Calculated properties

GGA-PBEsol run on Mg2PtPd [P4/mmm, #123] finished: phonon-limited resistivity at 300 K = 2.9 μΩ cm
HISS run on MgHf3O4 [Pm-3m, #221] finished: volume = 11.4 Å³ per atom
HSE06+D3(BJ) run on Zr2SnS6 [C2/m, #12] finished: hole mass (harmonic mean over directions) = 0.582 m_e, shear modulus (Hill average) = 27.68 GPa, Young's modulus (Hill average) = 68.57 GPa, highest zone-centre vibration of the computed cell = 358.8 cm⁻¹, Poisson's ratio (Hill average) = 0.238
EAM (force field) run on MgAg2Cu [I4/mmm, #139] finished: bulk modulus = 99 GPa
PBEsol+DMFT run on nickel monoboride (NiB) [P21/m, #11] finished: largest lasting moment of a d shell in the paramagnet = 0.052 μB, largest instantaneous moment of a d shell = 1.055 μB, mass enhancement of the quasiparticles = 1.167
r²SCAN+SOC run on In3PS3 [Cm, #8] (remark: doubtful: it includes the strain energy of another functional's geometry) finished: formation energy = -0.62 eV per atom
DFT-LDA run on Co3PtSi8 [Pm-3m, #221] (remark: doubtful) finished: energy of mixing from CoSi2 and PtSi2 in the Fm-3m structure = 6.468 meV/atom
HSE run on Sc5AuS8 [F-43m, #216], using the Sc5AgS8 cell parameters finished: calculated band gap = 1.84 eV
SOGGA run on CsLiNiF6 [P312, #149] finished: lowest optical phonon at the zone centre (negative if imaginary) = 52.82 cm⁻¹
HSE run on Ca2CdSbBi [Cmc21, #36], using the Ca2MgSbBi cell parameters finished: calculated smallest direct gap = 0.717 eV
r²SCAN run on HfTaAl [Ima2, #46], using the HfTaGa cell parameters finished: mean distance to the nearest neighbour = 2.696 Å, mean distance from the Al site to its 10 nearest neighbours = 2.732 Å
HSE run on LaAg2InO4 [P-3m1, #164] finished: calculated band gap = 1.78 eV
r²SCAN run on AgZn3 [I4/mmm, #139] (remark: doubtful) finished: mean Fermi velocity = 10.97 10⁵ m/s
GGA-PBEsol run on IrCo4 [R-3m] finished: density of states within about 0.2 eV of the Fermi level = 1.309 states/eV per atom, spin polarisation near the Fermi level = -34.06 %, shear modulus (Hill average) = 129.6 GPa, Young's modulus (Hill average) = 330.9 GPa, elastic constant C11 = 472.0 GPa, elastic constant C12 = 167.4 GPa
rev-vdW-DF2 run on Hf2ZrSe4Te2 [P3m1, #156] finished: volume = 26.6 Å³ per atom
GGA-PBEsol run on TaNbC [Cm, #8] finished: longitudinal speed of sound in a polycrystal = 6.293 km/s, transverse speed of sound in a polycrystal = 3.488 km/s, elastic Debye temperature = 483.8 K
SevenNet-0 (machine-learned potential) run on Zn2Ga3InO8 [R-3m, #166] finished: lowest optical phonon at the zone centre (negative if imaginary) = 89.62 cm⁻¹
SevenNet-l3i5 (machine-learned potential) run on Hg5Se2Te3 [R3m], +0.75% uniaxial strain along [1-100] finished: energy relative to the unstrained cell = 0.214 meV/atom, uniaxial stress, positive in tension = 0.265 GPa
optB88-vdW run on Zn3Al [C2/m, #12], (010)-plane biaxial strain: -1% finished: calculated band gap = 0.00 eV
r²SCAN run on CoPt8 [I4/mmm, #139] finished: volume = 14.9 Å³ per atom
r²SCAN+D3(BJ) run on Ge2STe3 [Cm, #8], (001)-plane biaxial strain: +1.6% (remark: doubtful: a label or description may not fit the structure that was computed) finished: calculated band gap = 0.32 eV
GGA-PBEsol run on CsRbCa2Sb2 [P4mm, #99] finished: bulk modulus = 19 GPa
r²SCAN+SOC run on CuAuSb4 [Fdd2, #43] finished: density of states within about 0.4 eV of the Fermi level = 0.408 states/eV per atom, energy of mixing from CuSb2 and AuSb2 in the Pnnm structure = -4.895 meV/atom
HSE run on Ti4Mn [I4/m, #87] finished: formation energy = 0.17 eV per atom
HSE run on CaBiO2I [Cmcm, #63] finished: volume = 21.8 Å³ per atom
HSE run on B2AsSb [R3m, #160] (remark: doubtful: it includes the strain energy of another functional's geometry) finished: formation energy = 0.17 eV per atom
GGA-PBEsol run on Si7C [Pmm2], -1.2% uniaxial strain along [010] finished: lowest optical phonon at the zone centre (negative if imaginary) = 119.8 cm⁻¹
r²SCAN run on In2Al2AsP3 [R3m, #160] (remark: doubtful) finished: lattice thermal conductivity along the c axis at 300 K = 14.39 W/(m K)
PET-OMAD-S (machine-learned potential) run on TaReSi [P-62m, #189] finished: formation energy = -0.51 eV per atom
r²SCAN run on TaNb5As2P4 [Imm2, #44], (001)-plane biaxial strain: -3% finished: longest distance from Nb to its first shell of neighbours = 2.605 Å, strain normal to the (001) plane = 3.185 %
HSE06+BSE run on MgCa3O4 [Cmmm, #65] finished: refractive index at 589 nm with excitons = 1.919
PET-OMAD-S (machine-learned potential) run on Ti4ZrV3C4 [R3m] (remark: without LO-TO splitting) finished: highest zone-center phonon = 713 cm⁻¹